Compound, Symmetry, System, Functional, Remark, Work function Φ [eV]
tetragonal BaPdGeSi2, No. 107, "(100) surface, 8.8 Å film", PBEsol, -, 3.70
monoclinic Sr2AuCu, No. 11, "(010) surface, 6.7 Å film", PBEsol, -, 2.88
rhombohedral LaYSeS, No. 160, "(11-20) surface, 16.1 Å film", r2SCAN+SOC, -, 2.43
monoclinic La3Ni4Ga2, No. 12, "(010) surface, 8.4 Å film", HSE06, -, 3.23
trigonal Ti2Ni3Si4, No. 164, "(11-20) surface, 7.6 Å film", HSE12s, -, 4.43
Sc2Ni6Si, -, "thin film exposing the (100) face, about 8 Å thick (on the ordered crystal's own axes), with Pt for the outermost Ni", GAM, -, 4.36
tetragonal ScTaGa, No. 129, "(100) surface, 9.7 Å film", BEEF-vdW, -, 3.81
tetragonal Zr2N, No. 141, "(001) surface, 11.9 Å film", r2SCAN+rVV10, -, 3.32
ZrTi2C3, I4/mmm, "(110) surface, 8.9 Å film", r2SCAN, -, 4.13
rhombohedral Ti2PSe2, No. 166, "2D form, 2 layers", HISS, doubtful, 5.43
NaBa2RuO6, -, "thin film exposing the (110) face, about 12 Å thick", PBEsol, -, 4.43
tetragonal TiVW, No. 129, "(100) surface, 7.7 Å film", r2SCAN+SOC, -, 3.66
hexagonal IrZn2Ge, No. 194, "(0001) surface, 16.4 Å film", v2-sregTM, -, 3.89
tetragonal Ir3Rh, No. 139, "(100) surface, 3.8 Å film", PBEsol, -, 5.65
tetragonal Pt8Ga, No. 139, "(110) surface, 11.7 Å film", r2SCAN+SOC, -, 5.51
TaCo4Al3, I4/mmm, "(100) surface, 6.1 Å film", r2SCAN, -, 4.65